{"compound": "vapor-phase ligand metathesis of BBr3 with AlI3 giving BBr2I and AlBrI2", "method": "CCSD(T)//ωB97X-D3(BJ)", "remark": "not checked against measurements; its basis overbinds saddles with such heavy atoms, so the barrier is probably too low", "298 K enthalpy of the transition structure for elementary step 1 of 2 on the singlet PES relative to infinitely separated reactants [kJ/mol]": -17.6}
{"compound": "vapor-phase ligand metathesis of Hf(CH3O)4 with SiH2Cl2 giving Hf(CH3O)3Cl and SiH2ClOCH3", "method": "PBE0-D3(BJ)//ωB97X-D3(BJ)", "remark": "not checked against measurements", "298 K enthalpy of the transition structure for elementary step 2 of 2 on the singlet PES relative to infinitely separated reactants [kJ/mol]": -26.3}
{"compound": "insertion WF6(g) + GeH2(g) → W(GeH2F)F5(g)", "method": "ωB97M-V//ωB97X-D3(BJ) (ωB97X-V for some structures)", "remark": "this method missed its lab check on activation energies", "298 K enthalpy of the transition structure for elementary step 2 of 2 on the singlet PES relative to infinitely separated reactants [kJ/mol]": -49.4}
{"compound": "the gas-phase ligand exchange CoCp2 + Al(CH3)3 → Co(CH3)Cp + Al(CH3)2Cp", "method": "PW6B95-D3(BJ)//ωB97X-D3(BJ)", "remark": "not checked against measurements", "transition-state enthalpy (298 K, quartet, step 1 of 2) relative to infinitely separated reactants [kJ/mol]": 15.7}
{"compound": "vapor-phase conversion of RuH2(PF3)3 and N2O to RuH2(O)(PF3)3 and N2 via oxygen transfer", "method": "PW6B95-D3(BJ)//ωB97X-D3(BJ)", "remark": "the same calculation in ωB97M-V missed its lab check on activation energies; a far lower saddle may exist", "enthalpy of the transition state at 298 K relative to the separated reactants for step 1 of 2 on the triplet pathway [kJ/mol]": 184.3}
{"compound": "vapor-phase ligand metathesis of MoO2F2 with TiCl4 giving MoO2ClF and TiCl3F", "method": "ωB97M-V//ωB97X-D3(BJ)", "remark": "not checked against measurements; DFT didn't confirm the whole path; a lower saddle may exist", "298 K enthalpy of the transition structure for elementary step 2 of 2 on the singlet PES relative to infinitely separated reactants [kJ/mol]": -17.8}
{"compound": "gas-phase ligand exchange Rh(C2H4)2(acac) + GeH4 → RhH(C2H4)2 + GeH3OC(CH3)(CHC(CH3)(O))", "system": "acac: acetylacetonate", "method": "r2SCAN-D4//ωB97X-D3(BJ)", "remark": "not checked against measurements; a far lower saddle may exist", "298 K enthalpy of the transition structure for elementary step 2 of 2 on the singlet PES relative to infinitely separated reactants [kJ/mol]": 125.5}
{"compound": "gas-phase silylation Ir(hfac)(CO)2 + SiH4 → Ir(SiH3)(CO)2 + Hhfac", "system": "Hhfac: hexafluoroacetylacetone (enol), hfac: hexafluoroacetylacetonate", "method": "ωB97M-V//ωB97X-D3(BJ)", "remark": "not checked against measurements", "298 K enthalpy of the transition structure for elementary step 1 of 2 on the singlet PES relative to infinitely separated reactants [kJ/mol]": 49.1}